{"compound": "Sn6Pt4Sb3Te3", "space_group": "R3, #146", "method": "DFT-r2SCAN", "DOS at E_F [per eV per atom]": 0.32}
{"compound": "AlNaP2", "space_group": "I-4m2, #119", "method": "DFT-r2SCAN", "DOS at E_F [per eV per atom]": 0.121}
{"compound": "Nb5Te4", "space_group": "I4/m", "method": "DFT-r2SCAN", "DOS at E_F [per eV per atom]": 0.567}
{"compound": "IrOs4Nb2Ta", "space_group": "P2/m, #10", "method": "DFT-r2SCAN", "DOS at E_F [per eV per atom]": 0.41}
{"compound": "Co3Mn2As", "space_group": "P-3m1, #164", "method": "DFT-r2SCAN", "DOS at E_F [per eV per atom]": 0.31}
{"compound": "Fe2Ir3Al", "space_group": "P-3m1", "method": "DFT-r2SCAN", "DOS at E_F [per eV per atom]": 0.328}
{"compound": "MoEuLi3N4", "space_group": "P-43m, #215", "method": "DFT-r2SCAN", "DOS at E_F [per eV per atom]": 0.87}
{"compound": "Lu2CSe", "space_group": "P6_3/mmc, #194", "method": "r2SCAN+rVV10", "DOS at E_F [per eV per atom]": 0.025}